{"compound": "reaction Ru(PF3)2* → Ru(PF3)* + PF3* on Ru/Si-terminated CsCl-type RuSi(110) precovered with 6.2 P per nm²", "system": "in-plane cell area 0.97 nm²", "method": "harmonic transition-state theory on r2SCAN+rVV10//rev-vdW-DF2", "remark": "the same calculation in rev-vdW-DF2 missed its lab check on clean surfaces' barriers; the surface itself rearranges; the layer rearranges into a higher form than its reference, and a lower one may exist", "log10 of the forward rate coefficient in s⁻¹ at 200 °C": -0.4, "log10 of the forward rate coefficient in s⁻¹ at 300 °C": 2.1, "log10 of the forward rate coefficient in s⁻¹ at 400 °C": 3.9, "log10 of the backward rate constant in site⁻¹ s⁻¹ at 300 °C and unit coverages": 4.5}